Computed values

SevenNet-0 (machine-learned potential) predicts that CdLi2SiSe2Te2 [C2] (remark: without LO-TO splitting) has a highest Γ-point phonon frequency of 413 cm-1.

r2SCAN+rVV10 predicts that AlBN2 [Pm] (at 2.5 GPa) (remark: without LO-TO splitting) has a highest Γ-point phonon frequency of 1410 cm-1.

DFT-HSE06 predicts that Ga2Cs2As2O [C2/m] (+2.25% shear strain between [100] and [010]) has a computed energy gap of 1.6 eV.

HISS+SOC gives Zn5S4Te [R3m] a computed min. direct gap of 1.219 eV.

vdW-DF-C09 gives tetragonal CHN (at 3 GPa) a computed energy gap of 5.2 eV.

r2SCAN+D3(BJ)-ATM predicts that spinel cadmium indate (+2% biaxial strain in the (110) plane, other dimensions held) has a ⟨ε∞⟩ of 4.508 and a zero-frequency electronic refractive index (directional average) of 2.123.

SevenNet-l3i5 (machine-learned potential) predicts that LaZnAuAg [R3m] (remark: without LO-TO splitting) has a highest Γ-point phonon frequency of 144 cm-1.

DFT (LDA) gives B4N2PAs [R3m] an electronic density of states near the Fermi level (within about 0.2 eV) of 0.027 states/eV per atom.

vdW-DF2 gives beryllium zinc boride (BeZnB) [F-43m] a min. optical phonon freq. at Γ (imag. as negative) of 276.6 cm-1.

DFT-HSE06 predicts that Au5In intermetallic [C2/m] has an average volume per atom of 18 Å^3/atom.

DFT-PBEsol predicts that indium vanadate-V has a low-frequency dielectric constant of 33.

r2SCAN+D3(BJ) gives Hf4Te3Se [I4mm] an electronic density of states near the Fermi level (within about 0.4 eV) of 0.580 states/eV per atom, a maximum zone-centre vibrational frequency of the computational cell of 179.9 cm-1 and an alloy formation enthalpy from the P4/nmm parent compounds HfTe and HfSe of 14.27 meV per atom.

DFT-PBEsol gives barium tin sulfide (Ba3SnS4) [Pmm2] (at 6 GPa) a min. optical phonon freq. at Γ (imag. as negative) of 30.43 cm-1, a ⟨ε∞⟩ of 8.128 and a zero-frequency electronic refractive index (directional average) of 2.851.

r2SCAN0 predicts that Zn2SeTe [R3m] (+1% biaxial strain in the (0001) plane) has a computed min. direct gap of 2.476 eV. When unstrained ZnSe0.5Te0.5 (alloy, F-43m) is measured, the band gap is 2.12 eV.

DFT-r2SCAN gives SnGe [P63mc] (-1% uniaxial strain along [0001]) an average strain perpendicular to the loading direction of 0.163 %.

DFT-HSE06 gives HfAuCuZn intermetallic [F-43m] an electronic density of states near the Fermi level (within about 0.2 eV) of 0.266 states/eV per atom, a Fermi velocity averaged over the Fermi surface of 7.003 10⁵ m/s, a Hill-averaged shear modulus GH of 32.60 GPa, a Young's modulus (Voigt–Reuss–Hill average) of 90.73 GPa, an elastic modulus C11 of 156.8 GPa and an elastic modulus C12 of 130.4 GPa.

optB88-vdW gives HfTaIr4Zn2 [P4/mmm] an electronic density of states near the Fermi level (within about 0.2 eV) of 0.268 states/eV per atom.

DFT-HSE06 gives ZnRu3SiGe [I4/mmm] an electronic density of states near the Fermi level (within about 0.4 eV) of 0.385 states/eV per atom and a maximum zone-centre vibrational frequency of the computational cell of 355.8 cm-1.

DFT-PBEsol predicts that Ba3Sc2Cu2O5S2 [I4/mmm] (-1.5% uniaxial strain along [001]) (remark: without LO-TO splitting) has a highest Γ-point phonon frequency of 719 cm-1.

GW (G0W0@r2SCAN) gives barium bismuth iodide (Ba2BiI) [R-3m] a computed energy gap of 1.8 eV.

DFT (LDA) predicts that K2SrIn intermetallic [P4/mmm] has an electronic density of states near the Fermi level (within about 0.2 eV) of 1.177 states/eV per atom.

DFT-HSE06 predicts that MoPtAl2 intermetallic [P4/mmm] has an electronic density of states near the Fermi level (within about 0.2 eV) of 0.488 states/eV per atom and a Fermi velocity averaged over the Fermi surface of 3.736 10⁵ m/s.

DFT-HSE06 predicts that CaPdCu4 intermetallic [F-43m] has a min. optical phonon freq. at Γ (imag. as negative) of 81.12 cm-1.

DFT-PBEsol predicts that YFe2Si2 [Fmmm] has an electronic density of states near the Fermi level (within about 0.4 eV) of 0.929 states/eV per atom and a maximum zone-centre vibrational frequency of the computational cell of 432.9 cm-1.

PET-OMat-S (machine-learned potential) predicts that ScZr3 [P4/mmm] has an incompressibility of 74 GPa.

DD-r2SCANH gives wolframite indium tantalate [P2/c] a computed energy gap of 6.2 eV.

PET-OMat-S (machine-learned potential) predicts that lanthanum lutetium hydride (LaLuH4) [P4/nmm] (2 + 2 superlattice) has an average volume per atom of 13 Å^3/atom.

SevenNet-l3i5 (machine-learned potential) gives vanadium gallium germanide (V4GaGe) [P4/mmm] (-2% biaxial strain in the (001) plane) a min. optical phonon freq. at Γ (imag. as negative) of 111.7 cm-1.

DFT-r2SCAN predicts that Ba2SrCa7Cd2 intermetallic [I4mm] has an average volume per atom of 42 Å^3/atom.

optPBE-vdW predicts that MgScPtAu intermetallic [F-43m] has an electronic density of states near the Fermi level (within about 0.2 eV) of 0.538 states/eV per atom, a Fermi velocity averaged over the Fermi surface of 7.416 10⁵ m/s, a Hill-averaged shear modulus GH of 36.25 GPa, a Young's modulus (Voigt–Reuss–Hill average) of 98.02 GPa, an elastic modulus C11 of 142.2 GPa and an elastic modulus C12 of 94.63 GPa.

DFT-r2SCAN predicts that YMn2Sn2 intermetallic [I4/mmm] (remark: not the ground state) has a min. optical phonon freq. at Γ (imag. as negative) of 65.96 cm-1.

r2SCAN+D3(BJ)-ATM predicts that yttrium gallium aluminum nitride (YGaAl2N4) [Pmm2] (+2.4% uniaxial strain along [010]) (remark: without LO-TO splitting) has a highest Γ-point phonon frequency of 731 cm-1.